F diffusion along the Σ3 (110) twist grain boundary in bcc W | PBEsol (remark: the same calculation in r2SCAN missed its lab check) | F interstitial migration barrier along [1-12]: 0.72 eV | F interstitial migration barrier along [1-1-1]: 0.76 eV
F diffusion along the Σ3(112)[1-10] symmetric tilt GB in bcc Mo | RPBE (remark: the same calculation in r2SCAN missed its lab check) | F interstitial migration barrier along [1-10]: 0.77 eV | F interstitial migration barrier along [11-1]: 0.89 eV